DFT results

crystal; theory; remark; result
loss of the cyclic CH2CHCHCHCHCH ligand from adsorbed Rh(cyclo-CH2CHCHCHCHCH) to the Rh(211) surface, leaving Rh*; rev-vdW-DF2; -; "Rh-C distance in the transition state (breaking bond) 3.25 Å; magnitude of the transition state's imaginary frequency (rigid slab) 95 cm-1; net Bader charge on the adsorbate in the transition state -0.13 e; zero-point correction to the forward barrier -0.01 eV"
the reaction Rh(Cp)* + H* → Rh* + CpH* on Al/Rh-terminated RhAl(110); rev-vdW-DF2; "the saddle has no imaginary mode on a rigid slab; the saddle is only one stage's, and another may be higher; DFT didn't follow the whole path"; "Rh-C distance in the transition state (breaking bond) 3.56 Å; C-H distance in the transition state (forming bond) 1.15 Å; net Bader charge on the adsorbate in the transition state -1.07 e; zero-point correction to the forward barrier 0.04 eV"